Calculated properties

Ti2PbSrO6 [No. 123]
functional: r2SCAN
remark: doubtful
orientationally averaged effective hole mass (harmonic average): 1.413 m_0

ordered Sn0.25Ge0.25Si0.5O2 [No. 47]
functional: PBE
lowest optical-branch frequency at the BZ center (negative for an imaginary mode): -35.29 cm^-1
average electronic part of the relative permittivity: 4.061

W2CsSe6 [No. 227]
functional: LAK
remark: doubtful: it includes the strain energy of another functional's geometry
formation enthalpy: -0.22 eV/atom

ordered Rb0.5Na0.5PbCl3 [No. 123], at a pressure of 6 GPa
functional: BLYP
electron effective mass: 0.37 m_0